Compound; Symmetry; Case; Theory; Result
tetragonal LaFe2C2; I4/mmm; biaxially strained by +4.5% in the (001) plane, cell otherwise fixed; PBEsol; "DOS near EF (about ±0.2 eV) 0.601 states/eV per atom; strain energy per atom 56.68 meV atom⁻¹; mean biaxial stress (tension positive) 16.06 GPa"
AgCuSb; F-43m; -; LDA+SOC; "DOS near EF (about ±0.2 eV) 0.345 states/eV per atom; Fermi-surface average of vF 9.428 10⁵ m/s"
tetragonal Ti3In; I4/mmm; +1% strain applied along the [001] axis; v2-sregTM; "DOS near EF (about ±0.2 eV) 0.902 states/eV per atom; Fermi-surface average of vF 2.464 10⁵ m/s"
cubic PtCu2Al; F-43m; -; LDA+SOC; "DOS near EF (about ±0.2 eV) 0.321 states/eV per atom; Fermi-surface average of vF 9.708 10⁵ m/s"
orthorhombic Sc3Pt2Al; Immm; biaxially strained by -3% in the (001) plane, cell otherwise fixed; r2SCAN+SOC; "DOS near EF (about ±0.2 eV) 0.520 states/eV per atom; strain energy per atom 28.54 meV atom⁻¹; mean biaxial stress (tension positive) -8.714 GPa"
cubic ScHfIrAg; F-43m; at the lattice parameters of ScHfIrRh; r²SCAN; "DOS near EF (about ±0.2 eV) 0.677 states/eV per atom; Fermi-surface average of vF 4.181 10⁵ m/s; ħω_p (directional average) 4.540 eV; direction-averaged resistivity scaling figure of merit (ρ0λ) 10.73 10⁻¹⁶ Ω m²"
hexagonal Y2S; P6_3mc; at the lattice parameters of Sc2S; rMS-RPBEl; DOS near EF (about ±0.2 eV) 0.572 states/eV per atom
orthorhombic HfTiCN; Pmn2_1; -; r²SCAN; DOS near EF (about ±0.2 eV) 0.271 states/eV per atom
orthorhombic ZrNb2C; Cmmm; -; HSE06; "DOS near EF (about ±0.2 eV) 0.393 states/eV per atom; Fermi-surface average of vF 4.436 10⁵ m/s"
VCo; Pm-3m; -; PBEsol; "DOS near EF (about ±0.2 eV) 1.076 states/eV per atom; Fermi-surface average of vF 2.614 10⁵ m/s; spin polarisation near the Fermi level 67.80 %; largest local spin magnetic moment μ_spin 1.217 μB"
tetragonal ScRh2NiB; P4/mmm; biaxially strained by +3% in the (110) plane, cell otherwise fixed; PBEsol; "DOS near EF (about ±0.2 eV) 0.072 states/eV per atom; strain energy per atom 30.92 meV atom⁻¹; mean biaxial stress (tension positive) 12.03 GPa"
orthorhombic ZrAu; Cmcm; at the lattice parameters of ZrRh; HSE06; "DOS near EF (about ±0.2 eV) 0.664 states/eV per atom; Fermi-surface average of vF 3.141 10⁵ m/s"
InAl3N2As2; P3m1; +1.2% shear strain between [1-100] and [11-20]; SOGGA; "DOS near EF (about ±0.2 eV) 0.095 states/eV per atom; strain energy per atom 0.301 meV atom⁻¹; shearing stress (τ) 0.429 GPa"
orthorhombic TiMoPtCu; Pmmm; -; SCAN+rVV10; "DOS near EF (about ±0.2 eV) 0.652 states/eV per atom; Fermi-surface average of vF 4.321 10⁵ m/s"
Fe2Mn2Al; R-3m; -; r2SCAN+rVV10; "DOS near EF (about ±0.2 eV) 0.538 states/eV per atom; spin polarisation near the Fermi level -26.68 %; largest local spin magnetic moment μ_spin 3.435 μB"
monoclinic Ba4AgAs; P2/m; -; rVV10; DOS near EF (about ±0.2 eV) 1.045 states/eV per atom